Simulation summary

* AlGaMn2N (P4/mmm): PBEsol+DMFT computed bandgap 0.00 eV
* NbO12P6 (R-3): r²SCAN-L density of electronic states g(E) within roughly 0.4 eV on either side of the Fermi level 0.276 states/eV per atom
* ordered CaS0.25Se0.75 (Cmmm): r²SCAN elastic-constant Debye temperature T_D 367.2 K
* Cd5Mg2Se7 (R3m): PBEsol heat of formation -0.74 eV per atom
* KLaO6Sn2 (I-42m), (001) in-plane biaxial strain of +2%: HSE06@PBE computed bandgap 3.01 eV
* Mg4O9Ta2 (P3c1): PBEsol heat of formation -2.91 eV per atom
* Ag2MgS4Sn (Ama2): PBE0 computed bandgap 2.13 eV
* CdNZnZr4 (P-1): r²SCAN density of electronic states g(E) within roughly 0.4 eV on either side of the Fermi level 0.700 states/eV per atom